DFT results

- MgPd₄Au₃ intermetallic (I4/mmm): phonons alone in r2SCAN, at 300 K mean free path of conduction electrons at 300 K with the r2SCAN meta-GGA 32.6 nm